Mg₈Zn₂Ga₃ (Cmmm) by r²SCAN → L* value 87, a* 4, colour coordinate b* -1, metric chroma C*ab 4
Ti₂N₂S (P3̄m1) by r²SCAN → bulk modulus 181 GPa
MgZrAu₄ (Cmmm) by r²SCAN → average interband ε₂ between 800 and 2500 nm 18
Rh2CuAl3 (P4/mmm) by r²SCAN → avg. Bader vol. (Rh) 22.0 Å^3, avg. Bader vol. (Cu) 17.3 Å^3, avg. Bader vol. (Al) 5.8 Å^3
Y6SnGe2S3 (C2/m) by r²SCAN → Im ε_inter at ħω = 0.5 eV 25, Im ε_inter at ħω = 0.75 eV 14, Im ε_inter at ħω = 1 eV 13, Im ε_inter at ħω = 1.25 eV 14, Im ε_inter at ħω = 1.5 eV 12, Im ε_inter at ħω = 2 eV 9.6
RbTiSeS₂ (P1̄) by HSE06 → theoretical smallest direct gap 1.61 eV, theoretical band gap in the presence of spin-orbit coupling 1.55 eV
BaMnUO6 (P312) by r2SCAN+U → 5f orbital population per U atom (occupied states) 2.4, DOS-weighted average of E − E_VBM over occupied U 5f states -1.79 eV, 2p orbital population per O atom (occupied states) 4.8, DOS-weighted average of E − E_VBM over occupied O 2p states -2.26 eV
Ca₄IrCu (C2/c) by r²SCAN → average Bader charge of Ca 1.16 e, average Bader charge of Ir -2.44 e, average Bader charge of Cu -2.21 e
CaSnGe (P3m1) by r²SCAN → Im ε_inter at ħω = 3 eV 24, Im ε_inter at ħω = 5 eV 7.3
ZnGa₆Al (Amm2) by r²SCAN → reflectivity at 450 nm 85 %, reflectivity at 550 nm 84 %, reflectivity at 633 nm 80 %, reflectivity at 650 nm 80 %
MnFeCo₂ (P4/mmm) by r²SCAN → Vzz(Mn) 0.05 ×10²¹ V/m², η of the EFG at Mn 0.00, magnitude of the Mn quadrupole coupling constant 0.366 MHz, highest zero-field quadrupole resonance frequency of the Mn nuclei 0.110 MHz, Vzz(Fe) 0.79 ×10²¹ V/m², η of the EFG at Fe 0.00
TaPd₆Zn (P4/mmm) by r²SCAN → shear elastic modulus 76.1 GPa, Young's modulus 202 GPa, Poisson ratio (ν) 0.32, density ρ 12.3 g/cc, bulk modulus 191 GPa, universal elastic anisotropy index 0.76
SrCa₂Mg₂Ga₂ (R3̄m) by r²SCAN → avg. Bader vol. (Sr) 23.6 Å^3, avg. Bader vol. (Ca) 17.3 Å^3, avg. Bader vol. (Mg) 13.7 Å^3, avg. Bader vol. (Ga) 56.6 Å^3
Ti₃Fe₂Zn (P4/mmm) by r²SCAN → nearest-neighbour bond length d(Ti–Fe) 2.55 Å, nearest-neighbour bond length d(Ti–Zn) 2.72 Å
LiPb₂GaBr₆ (R3) by r2SCAN shifted to the HSE06 gap with spin–orbit coupling → theoretical onset–gap separation (E_onset − E_gap) 0.29 eV, optical absorption edge at 10 μm⁻¹ (direct transitions only) 3.36 eV, α at 589 nm (direct transitions only) 0.00 per μm, limiting efficiency of a 0.5-micrometre-thick solar cell based on the direct absorption spectrum 10.2 %
SrAg2NpCl8 (P-1) by r2SCAN+U → E above hull 46 meV per atom, density ρ 3.88 g/cc
Hf4AuSiC2 (P-6m2) by r²SCAN → wavelength at the reflectance minimum 610 nm, reflectivity at the dip 44 %
Sr2NAt (R-3m) by HSE06 → theoretical smallest direct gap 2.55 eV, theoretical band gap in the presence of spin-orbit coupling 1.84 eV, theoretical lowest direct bandgap including spin-orbit interaction 1.84 eV
VFe₂Rh₅ (Pbam) by r²SCAN → net magnetization 1.13 Bohr magnetons per atom
Ba₂Ag₅Al₃ (Ibam) by r²SCAN → avg. Bader vol. (Ba) 26.7 Å^3, avg. Bader vol. (Ag) 27.1 Å^3, avg. Bader vol. (Al) 16.5 Å^3
Sc2Zn3Al3 (Amm2) by r²SCAN → ε1 at 633 nm -4.4, ε2 at 633 nm 23
Li₂Pd (P6/mmm) by r²SCAN → hyperbolic bandwidth 0.00 eV, average interband ε₂ between 800 and 2500 nm 9.2
LaSnSb₂ (C222₁), 119Sn Mössbauer parameters by r2SCAN+rVV10 → Sn IS vs. CaSnO₃ or SnO₂ 2.52 mm/s, Sn quadrupole splitting 0.48 mm/s, Vzz(Sn) -5.74 ×10²¹ V/m², η of the EFG at Sn 0.02
FeZr₆Br₁₄ (Cmce) by r2SCAN+rVV10 → second-order elastic constant C44 22.0 GPa, second-order elastic constant C55 19.8 GPa, second-order elastic constant C66 11.7 GPa